{"formula": "the reaction Ti(CH3)2* → Ti(CH3)* + CH3* on Si-terminated C49-TiSi2(021) (axes a < c < b)", "xc": "harmonic transition-state theory on rev-vdW-DF2", "remark": "this method missed its lab check on barriers; the path may not begin at the reactant's pose; DFT didn't follow the whole path", "log10 of the reverse rate constant in s⁻¹ at 300 °C, per site at unit coverages": 6.4}
{"formula": "SiBr* → Br* + Si* on Si-precovered Mo(110) (14.3 Si atoms/nm²)", "case": "1.12 nm² cell", "xc": "harmonic transition-state theory on optB88-vdW//rev-vdW-DF2", "remark": "the same calculation in rev-vdW-DF2 missed its lab check on clean surfaces' barriers; the surface itself rearranges; the layer rearranges into a higher form than its reference, and a lower one may exist; a lower path, on which other bonds change too, may exist", "log10 of the reverse rate constant in s⁻¹ at 300 °C, per site at unit coverages": 4.9}
{"formula": "Si2H6* dissociation to 2 SiH3* on Ru(0001) pre-covered with 11.8 Si atoms/nm²", "case": "1.02 nm² cell", "xc": "harmonic transition-state theory on optB88-vdW//rev-vdW-DF2", "remark": "the same calculation in rev-vdW-DF2 missed its lab check on clean surfaces' barriers; the surface itself rearranges; the layer rearranges into a lower form than its reference; the layer has a lower arrangement that the search missed; a lower path, on which other bonds change too, may exist", "log10 of the reverse rate constant in s⁻¹ at 300 °C, per site at unit coverages": -9.1}
{"formula": "elementary step Mo(NH)Cl3* → MoCl3* + NH* on the Mo/N termination of β-Mo2N(001)", "xc": "harmonic transition-state theory on RPBE//rev-vdW-DF2", "remark": "a much lower path may exist", "log10 of the reverse rate constant in s⁻¹ at 300 °C, per site at unit coverages": 4.1}
{"formula": "reaction Si2* → 2 Si* on Si-terminated tetragonal MoSi2(112)", "xc": "harmonic transition-state theory on r²SCAN+rVV10//rev-vdW-DF2", "remark": "the same calculation in rev-vdW-DF2 missed its lab check on barriers; the saddle has no imaginary mode on a rigid slab; the surface itself rearranges", "log10 of the reverse rate constant in s⁻¹ at 300 °C, per site at unit coverages": 10.4}